Calculated properties

Formula	Space group	System	Functional	Result
Zn<sub>2</sub>HgTe<sub>3</sub>	Imm2	(0 1 0) face, 19.7 Å film	SCAN	CBM depth below vacuum 4.17 eV
AuBa<sub>2</sub>	I4/mcm	-	HSE06	DOS near E<sub>F</sub> (about ±0.4 eV) 0.824 states/eV per atom